Simulation summary

## Bi<sub>3</sub>O<sub>6</sub>Y (space group R3c), element: O, temperature: 1200, vacancies: 2
PET-MAD corrected by r2SCAN, by classical dynamics results
log₁₀ D<sub>tr</sub> of O (or upper bound) at 1200 K for a vacancy fraction of 2% on its sublattice (classical MD, DFT-corrected potential): -5.41 cm²/s
log σ<sub>ion</sub> (or upper bound) for O at T = 1200 K and 2% O-site vacancy concentration: -0.03 log₁₀ of S/cm
activation energy for O diffusion with 2% O vacancies from MD with a DFT-corrected potential: 0.68 eV

## Cl<sub>2</sub>La<sub>4</sub>O<sub>4</sub>Sn (space group I4/mmm)
r2SCAN+rVV10 results
maximum magnetic moment on an individual atom: 0.35 μ_B
spontaneous magnetization: 0.00 T
FM stabilisation energy against the most favourable competing order: -21 meV per magnetic atom

## N<sub>3</sub>O<sub>10</sub>V (space group P2<sub>1</sub>/c), (111) surface plane
r2SCAN+rVV10 results
surface energy γ: 0.14 J m⁻²

## MgHgIn4Se8 (space group P-4)
r2SCAN+rVV10 results
ΔE<sub>f</sub>: -0.74 eV atom⁻¹

## AlPtSi (space group F-43m), (211) surface plane
r2SCAN results
surface energy γ: 1.59 J m⁻²

## In<sub>2</sub>N<sub>5</sub>Ti<sub>4</sub>V<sub>2</sub> (space group P-3m1)
r2SCAN results
computed E<sub>gap</sub>: 0.00 eV

## Y2Mg11Si (space group P4/nmm)
PBEsol results
ΔE<sub>f</sub>: -0.10 eV atom⁻¹

## CsInO2 (space group Pna21), (110) surface
r2SCAN results
surface energy γ: 0.64 J m⁻²

## IrSnTe (space group P2<sub>1</sub>/c)
r2SCAN+rVV10 results
ΔE<sub>f</sub>: -0.40 eV atom⁻¹

## BNi<sub>14</sub>Pd<sub>2</sub> (space group I4/mmm), (211) surface plane
r2SCAN results
surface energy γ: 2.12 J m⁻²

## chalcopyrite CdSiAs2 (space group I-42d)
r2SCAN+rVV10 results
calculated density: 5.09 g cm⁻³
E<sub>hull</sub> (compound itself excluded from the hull): -49 meV atom⁻¹
cohesive energy: 3.26 eV atom⁻¹
lab value: density = 5.12 g/cm³ (chalcopyrite, from lattice constants)

## neodymium orthoborate (space group Pnma), (101) surface plane, against: SiC
HSE06, as a correction to r2SCAN results
remark: 4f levels left out
ionisation energy calculated with HSE06: 6.74 eV
HSE06 electron affinity: 0.35 eV

## Rb2Cu3O4 (space group C2/m)
r2SCAN+U results
shear modulus μ: 20 GPa
tensile modulus: 54 GPa

## Al<sub>2</sub>LiN<sub>3</sub>Sr (space group P6<sub>3</sub>/mmc)
DD-RSH-CAM with spin-orbit coupling results
computed E<sub>gap</sub>: 1.72 eV

## TiO3H4F2 (space group P-1)
HSE06 results
computed E<sub>gap</sub>: 4.37 eV

## Bi14Mo5O36 (space group C2)
r2SCAN results
ΔE<sub>f</sub>: -1.67 eV atom⁻¹